We ran r²SCAN+SOC on the (100) TaPd₂ surface in Immm (film thickness 4.3 Å) and found that its DOS within ~0.2 eV of E_F is 0.859 states/eV per atom.
When Hg incorporated on the Zn sublattice (Hg_Zn) in Ni₂AuZn in P4/mmm (1 of 8 replaced) is calculated with AM05 (remark: doubtful: it includes the strain energy of another functional's geometry), the substitution energy E_sub is 0.75 eV.
When a neutral vacant S site (Va_S) in La₃N₂S in P3̄m1 (24-site supercell) is calculated with r²SCAN+SOC, the DOS within ~0.4 eV of E_F is 0.377 states/eV per atom.
When a neutral vacant Sr site (Va_Sr) in SrRu₂IrGa₄ in R3̄m (32-site supercell) is calculated with HSEsol, the DOS within ~0.4 eV of E_F is 0.439 states/eV per atom.
We ran PBEsol on MgZn₃SeSTe₂ in C2 and found that its formation energy referenced to the Pmm2 phases of MgZn₃Se₂Te₂ and MgZn₃S₂Te₂ is 0.495 meV per atom.
When Nb₉Bi₂S₁₆ in Cm (near pair) is calculated with rMS-RPBEl (remark: doubtful: it includes the strain energy of another functional's geometry), the pair interaction energy E_int (negative values indicate attraction) is -0.087 eV.
When the (110) LaPtAuGa₂ surface in P4/nmm (film thickness 8.7 Å) is calculated with HSE06 (remark: doubtful), the DOS within ~0.2 eV of E_F is 0.494 states/eV per atom.
We ran SOGGA on the (010) Y₆AuSe₅ surface in C2/m (film thickness 6.1 Å) (remark: doubtful: it includes the strain energy of another functional's geometry) and found that its specific surface energy is 1.11 J/m^2.
We ran mBEEF on Hf4NbZn5 in P4/mmm and found that its DOS within ~0.4 eV of E_F is 0.529 states/eV per atom.
When a neutral vacant Ge site (Va_Ge) (site 2 of 5) in Si₆Ge₅Sn in Pm (vs. pure elements, 24 atoms/cell) is calculated with r²SCAN, the E_f is 1.91 eV.
When HgZn₂Te₃ in Imm2 is calculated with HISS+SOC, the calculated band gap E_g is 1.32 eV.
When Hf incorporated on the Zr sublattice (Hf_Zr) in ZrPd₂Cu in Pmmn (1 of 8 replaced) is calculated with HISS, the DOS within ~0.4 eV of E_F is 0.318 states/eV per atom.
We ran r²SCAN+D3(BJ) on a 2D form of Mo₂ReS₄Se₂ in Cm (1 monolayer) and found that its DOS within ~0.2 eV of E_F is 0.503 states/eV per atom.
We ran HSE12s on the (001) Ni₈SnAs₂ surface in P1̄ (film thickness 6.0 Å) (remark: doubtful: it includes the strain energy of another functional's geometry) and found that its specific surface energy is 1.61 J/m^2.
When the (110) surface of RhAuCuZn in F-43m (6.4 Å film) is calculated with HSE06 (remark: doubtful: it includes the strain energy of another functional's geometry), the specific surface energy is 1.44 J/m^2.
When a neutral vacant N site (Va_N) (site 2 of 8) in Sc₃GaAl₄N₈ in Cm (32-site supercell) is calculated with MS1 (remark: doubtful), the total spin moment m_s of the cell is 0.499 Bohr magnetons and the maximum site-projected spin moment is 0.073 Bohr magnetons.